## CaIrSn (space group P31m), neutral vacancy on the tin sublattice, 27-site supercell
revTPSS results
density of electronic states g(E) within roughly 0.4 eV on either side of the Fermi level: 0.468 states/eV per atom

## Ir3Sn4, (10-11) film, about 7 Å thick, with Si for the outermost Sn
GGA-PBEsol results
mean nearest-neighbor separation: 2.499 Å
separation of the outermost nuclei along the surface normal: 4.777 Å
distance from a substituted site to the nearest host atom in the film: 2.428 Å

## RbCrVCl6 (space group P312)
MACE-MPA-0 (machine-learned potential) results
elastic tensor component C44: 5.08 GPa
Hill-averaged Poisson ratio: 0.278
aggregate compressional wave velocity VP: 3.222 km/s
polycrystalline shear wave velocity: 1.787 km/s
elastic Debye temperature θD: 192.2 K

## ordered AuAl0.5Ga0.5S2 (space group I222)
rev-vdW-DF2 results
V/N: 21.5 Å3/atom

## Y2Cu2Ga (space group Cmmm)
optPBE-vdW results
remark: doubtful: it includes the strain energy of another functional's geometry
ΔEf: -0.43 eV atom⁻¹

## SrAgBi (space group Pnma)
r²SCAN results
remark: doubtful: it includes the strain energy of another functional's geometry
ΔEf: -0.70 eV atom⁻¹

## palladium(IV) fluoride, substitutional cobalt impurity at the palladium site in a sheet, substituted fraction x = 1/4
HSE results
calculated largest spacing between adjacent energy levels near the Fermi level: 0.787 eV
calculated energy gap between occupied and unoccupied states: 0.787 eV
net spin magnetisation per cell: 3 μ_B
largest single-site spin moment (m_max): 2.359 μ_B

## TiFeP(001) surface (space group Pnma), thickness t = 13.4 Å
r²SCAN results
remark: doubtful
density of electronic states g(E) within roughly 0.2 eV on either side of the Fermi level: 0.490 states/eV per atom
spin polarisation of the electronic states near the Fermi level: 9.18 %
largest single-site spin moment (m_max): 2.627 μ_B

## In3Al2N3P2(010) surface (space group Cm), thickness t = 3.6 Å
optB88-vdW results
remark: doubtful: it includes the strain energy of another functional's geometry
γ_surf: 0.85 J m⁻²

## MgCd2Zn3Te6 (space group Pmm2), substitutional arsenic impurity at the tellurium site (site 3 of 6), substituted fraction x = 1/12
LDA results
remark: doubtful
net spin magnetisation per cell: 0.393 μ_B
largest single-site spin moment (m_max): 0.091 μ_B

## Zn3In, (001)-cut slab, thickness of about 8 Å, with substitution of the outermost In by Pb
HSE results
calculated band gap: 0.00 eV

## Ag2Te3(001) surface (space group Immm), thickness t = 9.9 Å
HISS results
remark: doubtful
work function Φ: 5.13 eV

## Ru4Zn2GaGe (space group P4/mmm), neutral germanium on the ruthenium site, pure-element reservoirs, 32-atom supercell
HSE results
remark: doubtful: it includes the strain energy of another functional's geometry
E_form: -0.28 eV

## ZnAlAsS (space group R3m)
r2SCAN+rVV10 results
remark: doubtful: it includes the strain energy of another functional's geometry
ΔEf: -0.81 eV atom⁻¹

## Zr6PdIn (space group Pm-3)
GGA-PBEsol results
density of electronic states g(E) within roughly 0.4 eV on either side of the Fermi level: 1.042 states/eV per atom

## CaMnF6 (space group P312), neutral argon interstitial, 24-site supercell
r²SCAN results
net spin magnetisation per cell: 9 μ_B
largest single-site spin moment (m_max): 2.551 μ_B